First-principles data

r²SCAN+rVV10 run on B1 PbS, lead-site iridium finished: net atomic charge of Ir from Bader analysis, defect charge state +1 = 0.65 e, net atomic charge of Ir from Bader analysis, defect charge state -3 = -0.37 e